## Bi2Pd2O2Te in I4mm, tetragonal
r²SCAN+rVV10 results
net magnetic moment: 0.00 μB/atom

## ThMnCoSn2 in P4/nmm, tetragonal
r²SCAN results
net magnetic moment: 0.00 μB/atom

## NaFe4Sb12 in P4/mmm, tetragonal
r²SCAN results
net magnetic moment: 0.00 μB/atom

## ilmenite-type silver bismuthate
r²SCAN+rVV10 results
net magnetic moment: 0.00 μB/atom